With DFT (PBEsol), we obtain for the (110) tetragonal Ti₂CrAg surface (space group P4/mmm, No. 123) (6.4 Å film) a density of states within about 0.2 eV of the Fermi level of 1.268 states/eV per atom. With DFT (LDA), we obtain for the (100) tetragonal CoCu₈ surface (space group I4/mmm, No. 139) (11.3 Å film) a density of states within about 0.2 eV of the Fermi level of 0.777 states/eV per atom, a spin polarisation near the Fermi level of -54.31 % and a largest spin moment on one atom of 1.170 μB. With HLE17, we obtain for a (001) slab of ScZr₈ (about 9 Å thick) a density of states within about 0.2 eV of the Fermi level of 1.922 states/eV per atom. Calculations on the (100) tetragonal CaAg₂GaS₄ surface (space group I4̄2m, No. 121) (16.9 Å film) with HISS yield a density of states within about 0.2 eV of the Fermi level of 0.255 states/eV per atom. Calculations on hexagonal CaPtGe (space group P6̄2m, No. 189) with DFT (PBEsol) yield a density of states within about 0.2 eV of the Fermi level of 0.431 states/eV per atom, a shear modulus (Hill average) of 37.20 GPa, a Young's modulus (Hill average) of 99.04 GPa, an elastic constant C11 of 138.6 GPa, an elastic constant C12 of 82.46 GPa and an elastic constant C13 of 72.06 GPa. Calculations on the (101̄0) hexagonal BaRh₂Sn surface (space group P6₃/mmc, No. 194) (7.9 Å film) with DFT (PBEsol) (remark: doubtful) yield a density of states within about 0.2 eV of the Fermi level of 0.838 states/eV per atom. With HISS, we obtain for the (10-10) surface of Sc3Ir2Co (space group P-3m1) (11.6 Å film) a density of states within about 0.2 eV of the Fermi level of 0.277 states/eV per atom, a spin polarisation near the Fermi level of 30.09 % and a largest spin moment on one atom of 1.753 μB. Calculations on the (100) surface of ZrGa2Al (space group I-4m2) (3.9 Å film) with DFT (PBEsol) (remark: doubtful) yield a density of states within about 0.2 eV of the Fermi level of 0.499 states/eV per atom. Calculations on the (100) tetragonal BaRhGe₃ surface (space group I4mm, No. 107) (11.3 Å film) with r2SCAN+D3(BJ)-ATM yield a density of states within about 0.2 eV of the Fermi level of 0.463 states/eV per atom. With r2SCAN+SOC, we obtain for Mg2Pd (space group I4/mcm) (remark: doubtful) a density of states within about 0.2 eV of the Fermi level of 0.236 states/eV per atom. With DFT (r2SCAN), we obtain for the (100) tetragonal Ni₂Si surface (space group P4/nmm, No. 129) (15.3 Å film) a density of states within about 0.2 eV of the Fermi level of 0.279 states/eV per atom. Calculations on trigonal Nb₂CSe₂ (space group P3̄m1, No. 164) with HSE06+D3(BJ) yield a density of states within about 0.2 eV of the Fermi level of 0.175 states/eV per atom. Calculations on a (101̄0) slab of HfRhAs (about 11 Å thick (on the ordered crystal's own axes), with Cr for the outermost Hf) with DFT (PBEsol) yield a density of states within about 0.2 eV of the Fermi level of 0.662 states/eV per atom, a spin polarisation near the Fermi level of -1.90 % and a largest spin moment on one atom of 3.187 μB. With DFT (PBEsol), we obtain for rhombohedral IrNiSi₄ (space group R3̄m, No. 166) a density of states within about 0.2 eV of the Fermi level of 0.222 states/eV per atom. With DFT (r2SCAN), we obtain for a (001) slab of Ta₄Mo (about 8 Å thick ({100} on the underlying cubic axes), with Zr for the outermost Ta) a density of states within about 0.2 eV of the Fermi level of 1.127 states/eV per atom. Calculations on the (010) monoclinic Hf₄NbC₂N₃ surface (space group Cm, No. 8) (4.5 Å film) with DFT (r2SCAN) yield a density of states within about 0.2 eV of the Fermi level of 0.361 states/eV per atom.